| compound | space group | case | functional | result |
|---|---|---|---|---|
| MnFeF4 | - | sheet | GGA-PBE | E_vac − E_F 4.9 eV |
| Ta5SbAs3 | Cm | +2% biaxial strain parallel to (001) | GGA-PBEsol | cell length a 14.24 Å; cell parameter along the b axis 3.473 Å; lattice parameter c 9.717 Å; crystal density 12.13 g/cm^3; average nearest-neighbour interatomic distance 2.674 Å; smallest first-neighbour distance of arsenic 2.620 Å |
| NbWSe2Te2 | P3m1 | - | vdW-DF-cx | DOS near E_F (about ±0.2 eV) 0.579 states/eV per atom |
| GeS | - | two-dimensional (2D) nanosheet | rev-vdW-DF2 | ionization potential (IP) 5.2 eV |